Calculated properties

r2SCAN predicts that the (11-20) surface of PdZnAl4 (space group R-3m) (6.2 Å film) has a work function of 4.53 eV.

LAK gives a neutral vacant As site in ordered In0.5Al0.5As0.5Sb0.5 (space group P3m1) (36 atoms/cell) a density of states within about 0.4 eV of the Fermi level of 0.172 states/eV per atom.

PBE predicts that the (10-10) surface plane of ε-TaN (space group P-62m) (t_film = 6.0 Å) has a surface energy of 3.26 J/m2.

r2SCANh gives the neutral O interstitial in 2H-WSe2 (space group P6_3/mmc) (24 atoms/cell) a calculated widest gap near the Fermi level of 1.380 eV and a calculated gap between filled and empty levels of 1.380 eV. Experimentally, undoped WSe2 (2H, P63/mmc) has a band gap of 1.2 eV (bulk, indirect).

PBE+D3(BJ) predicts that a nanosheet of InTe (space group P6_3/mmc) (2-layer stack) has a mean distance to the nearest neighbour of 2.816 Å, a height between the outermost atoms of 14.37 Å and a mean spacing of the layers of 8.783 Å.

PET-OMat-S+D3(BJ) (machine-learned potential) gives a C-for-As substitution in omeiite (OsAs2) (1 out of 16) a substitution energy of 3.81 eV.

PBE gives the (010) surface of Ta3CN2 (space group Amm2) (4.6 Å film) a work function of 4.30 eV.

SCAN predicts that La2ZnHg (space group Fm-3m) has a density of states within about 0.4 eV of the Fermi level of 0.960 states/eV per atom.

PBEsol predicts that the (010) surface plane of CuSc (space group Cmcm) (t_film = 19.8 Å) has a work function of 3.52 eV.

PET-MAD-S 1.6 (machine-learned potential) gives TaWMoSi6 (space group Fmm2) a lowest optical phonon at the zone centre (negative if imaginary) of 138.8 cm⁻¹.

PBEsol predicts that the (100) surface of GaAl2P3 (space group I-4m2) (5.8 Å film) has an ionization energy of 5.59 eV.

r2SCAN predicts that a nanosheet of PdNb2S6 (space group C2/m) (2-layer stack) has a density of states within about 0.2 eV of the Fermi level of 0.148 states/eV per atom.